Computed values

YbZn11 [I41/amd], neutral Yb_Zn (site 1 of 3), 24-atom supercell, Yb-rich conditions | DFT (PBEsol) | defect formation enthalpy ΔHf 0.02 eV
BaSI [C2/m], (010) surface, film 6.4 angstroms in thickness | r2SCAN meta-GGA | surface energy γ 0.24 J/m2
ZrRhAs [F-43m], (110) surface, 10.7 Å film | DFT (PBEsol) | surface energy γ 1.90 J/m2
NbWAl6 [C2/m], neutral V_Al (next to 8 Al, 3 Nb and 1 W), periodic cell with 24 atoms | optB88-vdW | density of states within about 0.4 eV of the Fermi energy 0.257 states/eV per atom
HfRu3C [Pm-3m], neutral Hf_Ru, 40-site supercell, all Δμ = 0 relative to the elemental phases | r²SCAN+SOC | defect formation enthalpy ΔHf 1.14 eV
Hf3Sn2S3Se7 [P3m1], neutral S vacancy (site 2 of 3), 45-atom cell, from the pure elements | r²SCAN+rVV10 | defect formation enthalpy ΔHf 4.63 eV
Pt3Cu2Al3 [P4mm] | r²SCAN+SOC | density of states within about 0.4 eV of the Fermi energy 0.353 states/eV per atom
Na3Li2SbO5 [Cm] | N12 | energy of mixing ΔE_mix (reference states: Li5SbO5 and Na5SbO5, both in space group C2/m) 34.87 meV atom⁻¹
MoVPt2Se8 [P2], neutral Vac_Se (site 2 of 4), periodic cell with 24 atoms | BEEF-vdW | net spin magnetic moment per cell 0.005 μ_B | maximum atom-resolved spin moment 0.500 μ_B
Y3Sb2S [P-3m1], (10-10) surface, film 14.4 angstroms in thickness | r²SCAN+rVV10 (remark: doubtful) | density of states within about 0.2 eV of the Fermi energy 0.431 states/eV per atom
CaPd4Ga2Al [R-3m], (10-10) surface, film 5.0 angstroms in thickness | DFT (PBEsol) (remark: doubtful) | density of states within about 0.2 eV of the Fermi energy 0.409 states/eV per atom
Ga4GeSb2Te [I-42m], (100) surface, film 15.1 angstroms in thickness | HISS | calculated band gap Eg 0.87 eV
Mg4Rh5Ge [P4/mmm] | PET-OMAD-S (machine-learned potential) | elastic modulus C44 74.66 GPa | Voigt-Reuss-Hill Poisson ratio ν_VRH 0.289 | longitudinal wave velocity of the polycrystalline aggregate 5.286 km/s | vt (polycrystal) 2.879 km/s | θD^el 393.2 K
LiZrCu3Au [R3m] | MS0 | density of states within about 0.4 eV of the Fermi energy 0.499 states/eV per atom
Cu4In2SnSb [Pm] | DFT (PBEsol) | longitudinal wave velocity of the polycrystalline aggregate 3.861 km/s | vt (polycrystal) 1.848 km/s | θD^el 237.9 K
TaNbC2 [I41/amd] | OFR2 (remark: doubtful: it includes the strain energy of another functional's geometry) | E_f -0.71 eV per atom
YZnPS, neutral V_Zn in a sheet, periodic cell with 32 atoms | DFT-LDA (remark: doubtful) | WF 6.61 eV
SrMgAgSn2 [I-4m2] | DFT (PBEsol) | calculated band gap Eg 0.00 eV
CsHgAlF6 [P312], neutral Cs_i, periodic cell with 27 atoms | r2SCAN meta-GGA | net spin magnetic moment per cell 1 μ_B | maximum atom-resolved spin moment 0.336 μ_B
Ti7Rh [Immm], (100) surface, film 6.1 angstroms in thickness | DFT (PBEsol) | surface energy γ 2.16 J/m2
CsCu2Cl2I [P21/m], (100) surface, film 21.2 angstroms in thickness | HSE12s | calculated direct band gap 3.787 eV
CuHg2GaSe4 [I-4] | r2SCAN meta-GGA | a 5.928 Å | lattice parameter c 11.55 Å
Pt3Cu2Al10 [I4/mmm], neutral Al vacancy (next to 4 Cu), 30-atom cell | r²SCAN+SOC | density of states within about 0.4 eV of the Fermi energy 0.371 states/eV per atom
Ti2IrPdCu2Al2 [P-4m2] | r2SCAN meta-GGA | a 4.297 Å | lattice parameter c 6.097 Å
Ti2HgBr4 [C2/m], (010) surface, film 6.9 angstroms in thickness | HISS | valence band maximum below the vacuum level 5.01 eV
CoNi8 [I4/mmm], Ag substituting for Ni (next to 1 Co and 11 Ni), 1 in 24 | DFT (PBEsol) | density of states within about 0.4 eV of the Fermi energy 1.377 states/eV per atom | spin polarization near the Fermi level -67.88 % | net spin magnetic moment per cell 18.94 μ_B | maximum atom-resolved spin moment 1.801 μ_B
Ag2Cu [P4/nmm], Pt_Ag (13-fold site), 1 out of 16 | HSE06 hybrid DFT | density of states within about 0.4 eV of the Fermi energy 0.237 states/eV per atom
CuTiGe [Pnma], (010) surface, film 9.5 angstroms in thickness | DFT (PBEsol) | WF 4.46 eV
Ge2STe [P21/m], (100) surface, film 17.3 angstroms in thickness | DFT-LDA (remark: doubtful: it includes the strain energy of another functional's geometry) | surface energy γ 0.14 J/m2
Ca2AgPdZn [C2/c] | PET-OMat-S (machine-learned potential) | atomic volume 23.0 A^3/atom
rutile-type IrO2, Zr_Ir, 1 out of 8 | rSCAN (remark: doubtful: it includes the strain energy of another functional's geometry) | energy of substitution -7.27 eV
RhPt3Pd3 [R-3] | vdW-DF3-opt2 | density of states within about 0.4 eV of the Fermi energy 1.628 states/eV per atom